stannous telluride [Ama2]; HSE06; theoretical E_g (direct) 1.07 eV; theoretical E_g (with SOC) 0.16 eV; vs lab value: SnTe (Fm-3m): band gap 0.18 eV; SnTe (NaCl type, Fm-3m): band gap 0.18 eV (300 K)
Ba3 Ge1 I2 [C2/m]; HSE06; theoretical E_g (direct) 0.74 eV
Ba2GaTaO6 [Fm-3m]; PBE0; theoretical E_g (direct) 6.34 eV; theoretical E_g (with SOC) 6.25 eV; density 7.91 g/cm³; formation energy with respect to competing phases 4 meV/atom
Ba2 O7 Ra2 [C2/m]; HSE06; theoretical E_g (direct) 4.14 eV
Li2 Mo2 O8 Zn1 [R3]; HSE06; theoretical E_g (direct) 5.62 eV
Ba2 Cs2 O4 Sr1 [P-3m1]; HSE06; theoretical E_g (direct) 2.79 eV; theoretical E_g (with SOC) 2.55 eV
Ca2 Ge1 I2 Sr1 [C2/m]; HSE06; theoretical E_g (direct) 1.31 eV
beryllium silicon nitride [Pmc2_1]; HSE06; theoretical E_g (direct) 5.77 eV
Cd4 Cl12 Cs1 Rb3 [Im-3]; HSE06; theoretical E_g (direct) 3.45 eV; theoretical E_g (with SOC) 3.44 eV
Be1 S2 Zn1 [Pna2_1]; HSE06; theoretical E_g (direct) 4.73 eV
S5 Se1 W3 [C2/m]; HSE06+D3; theoretical E_g (direct) 1.73 eV; theoretical E_g (with SOC) 1.16 eV; density 8.51 g/cm³; formation energy with respect to competing phases 1 meV/atom
alpha-YPS; PBEsol; theoretical E_g (direct) 4.82 eV
As4 Be1 Ga2 Sn1 [Pmn2_1]; HSE06; theoretical E_g (direct) 1.33 eV
CaScBO4 [Pnma]; HSE06; theoretical E_g (direct) 6.23 eV
potassium metasilicate [Cmce]; HSE06; theoretical E_g (direct) 6.08 eV
K3HgInTeS3 [P21/c]; HSE06; theoretical E_g (direct) 2.39 eV; theoretical E_g (with SOC) 2.23 eV